DFT results

According to DFT-r2SCAN, Sr2Cu2ZrSe5 in C2/m has a bulk modulus K of 52 GPa.

According to DFT-r2SCAN, Y₃Rh₂Ga in P4/mmm has a bulk modulus K of 96 GPa.

At the DFT-r2SCAN level, ScCo₂B₂C in I4/mmm shows a bulk modulus K of 211 GPa.

At the DFT-r2SCAN level, ordered Ba₀.₅Sr₁.₅Ge in Pmc2₁ shows a bulk modulus K of 29 GPa.

At the DFT-r2SCAN level, Zr₄Rh₃Pd in Pm shows a bulk modulus K of 152 GPa.

At the DFT-r2SCAN level, Y₂AgSi₂ in C2/m shows a bulk modulus K of 93 GPa.

At the DFT-r2SCAN level, PtIn in C2/m shows a bulk modulus K of 147 GPa.

According to DFT-r2SCAN, NbW₆Mo₅ in Immm has a bulk modulus K of 288 GPa.